Simulation summary

DFT-LDA predicts that the (100) surface of Ni2GaGe2 (Pmmn) (8.0 Å film) (remark: doubtful: it includes the strain energy of another functional's geometry) has a surface energy σ of 1.13 J/m². PET-OMAD-S (machine-learned potential) gives the (11-20) surface of MgS2 (R-3m) (3.9 Å film) a surface energy σ of 0.54 J/m².